First-principles data

IrSr on amorphous Al2O3 | r2SCAN with HSE06 band edges (remark: a learned potential made the glass; doubtful) | ΦBp: 5.11 eV